Crystal  Symmetry  Functional  Result
C10H12Cl2O4  P21/c  r²SCAN+rVV10  me* (DOS) 4.6 m_e; effective DOS Nc (T = 300 K) 2.5e+20 cm^-3; E_CB2 − E_CB1 0.28 eV; hole effective mass mh* 14 m_e; valence band DOS mass 11 m_e; Nv at 300 K 8.7e+20 cm^-3
RaPb4Se5  Immm, No. 71  r²SCAN+rVV10  me* (DOS) 0.87 m_e; effective DOS Nc (T = 300 K) 2e+19 cm^-3; E_CB2 − E_CB1 0.06 eV; hole effective mass mh* 0.34 m_e; valence band DOS mass 0.58 m_e; Nv at 300 K 1.1e+19 cm^-3
Cs2La2HfSe6  C2/m, No. 12  r²SCAN+rVV10  me* (DOS) 0.92 m_e; effective DOS Nc (T = 300 K) 2.2e+19 cm^-3; E_CB2 − E_CB1 0.19 eV; hole effective mass mh* 1.2 m_e; valence band DOS mass 2.1 m_e; Nv at 300 K 7.8e+19 cm^-3
TlYFeCl6  C2, No. 5  r²SCAN+U+rVV10  me* (DOS) 8.4 m_e; effective DOS Nc (T = 300 K) 6.1e+20 cm^-3; splitting between the lowest CB and the next like-spin CB 0.14 eV; energy separation to the opposite-spin conduction band minimum 1.02 eV; hole effective mass mh* 17 m_e; valence band DOS mass 9.5 m_e
C10H16Cl3N5Os  C2/c  r²SCAN+rVV10  me* (DOS) 16 m_e; effective DOS Nc (T = 300 K) 1.5e+21 cm^-3; E_CB2 − E_CB1 0.00 eV; hole effective mass mh* 24 m_e; valence band DOS mass 14 m_e; Nv at 300 K 1.3e+21 cm^-3
NdMn3V4O12  R-3, No. 148  r²SCAN+U  me* (DOS) 3.5 m_e; effective DOS Nc (T = 300 K) 1.6e+20 cm^-3; splitting between the lowest CB and the next like-spin CB 0.00 eV; energy separation to the opposite-spin conduction band minimum 1.19 eV; hole effective mass mh* 7.9 m_e; valence band DOS mass 11 m_e
Li2TiSe3  C2/m  r²SCAN  me* (DOS) 2.2 m_e; effective DOS Nc (T = 300 K) 7.9e+19 cm^-3; E_CB2 − E_CB1 0.02 eV; hole effective mass mh* 0.48 m_e; valence band DOS mass 0.88 m_e; Nv at 300 K 2.1e+19 cm^-3
SrCoO3  C2221  r²SCAN+U  me* (DOS) 3.8 m_e; effective DOS Nc (T = 300 K) 1.9e+20 cm^-3; splitting between the lowest CB and the next like-spin CB 0.25 eV; hole effective mass mh* 12 m_e; valence band DOS mass 20 m_e; Nv at 300 K 2.2e+21 cm^-3
vanadocene (C10H10V)  -  r²SCAN+rVV10  me* (DOS) 4.2 m_e; effective DOS Nc (T = 300 K) 2.1e+20 cm^-3; splitting between the lowest CB and the next like-spin CB 0.00 eV; valence band DOS mass 33 m_e; Nv at 300 K 4.7e+21 cm^-3; energy offset ΔE to the next same-spin valence band 0.00 eV
GeAtBr  P3m1  r²SCAN+rVV10  me* (DOS) 0.30 m_e; effective DOS Nc (T = 300 K) 4.1e+18 cm^-3; E_CB2 − E_CB1 0.91 eV; hole effective mass mh* 1.2 m_e; valence band DOS mass 5.2 m_e; Nv at 300 K 2.9e+20 cm^-3
Na2Cd2PoO6  C2/m, No. 12  r²SCAN  me* (DOS) 0.43 m_e; effective DOS Nc (T = 300 K) 7e+18 cm^-3; E_CB2 − E_CB1 3.35 eV; hole effective mass mh* 6.7 m_e; valence band DOS mass 8.7 m_e; Nv at 300 K 6.4e+20 cm^-3
C7H19CoN12  P-1, No. 2  r²SCAN+rVV10  me* (DOS) 13 m_e; effective DOS Nc (T = 300 K) 1.1e+21 cm^-3; E_CB2 − E_CB1 0.00 eV; valence band DOS mass 14 m_e; Nv at 300 K 1.3e+21 cm^-3; energy offset between the first and second valence bands 0.04 eV
Ba3CeCr2O9  C2, No. 5  r²SCAN+U  me* (DOS) 19 m_e; effective DOS Nc (T = 300 K) 2.1e+21 cm^-3; splitting between the lowest CB and the next like-spin CB 0.00 eV; hole effective mass mh* 6.3 m_e; valence band DOS mass 10 m_e; Nv at 300 K 8.1e+20 cm^-3
CsBaErO3  Cmcm, No. 63  r²SCAN  me* (DOS) 0.38 m_e; effective DOS Nc (T = 300 K) 6e+18 cm^-3; E_CB2 − E_CB1 0.70 eV; hole effective mass mh* 2.6 m_e; valence band DOS mass 5.8 m_e; Nv at 300 K 3.5e+20 cm^-3
PrPS  Pnma  r²SCAN  me* (DOS) 0.33 m_e; effective DOS Nc (T = 300 K) 4.7e+18 cm^-3; E_CB2 − E_CB1 0.32 eV; hole effective mass mh* 2.4 m_e; valence band DOS mass 3.5 m_e; Nv at 300 K 1.6e+20 cm^-3
C2H6ONCl  P21/m  r²SCAN+rVV10  me* (DOS) 5.3 m_e; effective DOS Nc (T = 300 K) 3.1e+20 cm^-3; E_CB2 − E_CB1 0.04 eV; hole effective mass mh* 4.2 m_e; valence band DOS mass 4.7 m_e; Nv at 300 K 2.6e+20 cm^-3
CsTlPb2Cl6  Amm2, No. 38  r²SCAN+rVV10  me* (DOS) 0.88 m_e; effective DOS Nc (T = 300 K) 2.1e+19 cm^-3; E_CB2 − E_CB1 0.15 eV; hole effective mass mh* 0.37 m_e; valence band DOS mass 0.36 m_e; Nv at 300 K 5.4e+18 cm^-3
FrAlPo2  C2/c, No. 15  r²SCAN+rVV10  me* (DOS) 0.58 m_e; effective DOS Nc (T = 300 K) 1.1e+19 cm^-3; E_CB2 − E_CB1 0.47 eV; hole effective mass mh* 0.84 m_e; valence band DOS mass 1.3 m_e; Nv at 300 K 3.7e+19 cm^-3
C8H6Br2CuN2  C2/m, No. 12  r²SCAN+rVV10  me* (DOS) 13 m_e; effective DOS Nc (T = 300 K) 1.2e+21 cm^-3; splitting between the lowest CB and the next like-spin CB 0.00 eV; hole effective mass mh* 8.5 m_e; valence band DOS mass 11 m_e; Nv at 300 K 9.2e+20 cm^-3
CsTl2UCl6  R3, No. 146  r²SCAN+U  me* (DOS) 2.9 m_e; effective DOS Nc (T = 300 K) 1.3e+20 cm^-3; splitting between the lowest CB and the next like-spin CB 0.09 eV; energy separation to the opposite-spin conduction band minimum 0.04 eV; valence band DOS mass 24 m_e; Nv at 300 K 2.9e+21 cm^-3
Li4MnV3(PO4)4  Pm, No. 6  r²SCAN+U  me* (DOS) 0.45 m_e; effective DOS Nc (T = 300 K) 7.7e+18 cm^-3; splitting between the lowest CB and the next like-spin CB 0.37 eV; energy separation to the opposite-spin conduction band minimum 0.03 eV; hole effective mass mh* 14 m_e; valence band DOS mass 13 m_e
Ag2Al2SeS3  C2, No. 5  r²SCAN  me* (DOS) 0.23 m_e; effective DOS Nc (T = 300 K) 2.7e+18 cm^-3; E_CB2 − E_CB1 0.76 eV; hole effective mass mh* 1.9 m_e; valence band DOS mass 4.5 m_e; Nv at 300 K 2.4e+20 cm^-3
PbHoCuSe3  Pnma, No. 62  r²SCAN  me* (DOS) 2.6 m_e; effective DOS Nc (T = 300 K) 1e+20 cm^-3; E_CB2 − E_CB1 0.00 eV; hole effective mass mh* 0.94 m_e; valence band DOS mass 1.2 m_e; Nv at 300 K 3.1e+19 cm^-3
KMgCoCl5  C2/c, No. 15  r²SCAN+U+rVV10  me* (DOS) 24 m_e; effective DOS Nc (T = 300 K) 2.9e+21 cm^-3; splitting between the lowest CB and the next like-spin CB 0.00 eV; hole effective mass mh* 17 m_e; valence band DOS mass 13 m_e; Nv at 300 K 1.2e+21 cm^-3